Computed values

AFQMC on cohesion (with the RPA's size correction) predicts that Al2GeS in I-42d has an E_coh (AFQMC) of 4.08 eV atom⁻¹ and a ratio of the correlation contribution to the total cohesive energy of 38 %.
HSE gives cubic antiperovskite Ba3AsN a calculated VBM–CBM gap of 0.68 eV.
DD-RSH-CAM predicts that Sc2TiO5 in Cmc2_1 has a calculated VBM–CBM gap of 6.55 eV.
r2SCAN+rVV10 predicts that cubic antimony trioxide has a shear modulus of 18 GPa and a Young's modulus of 44 GPa.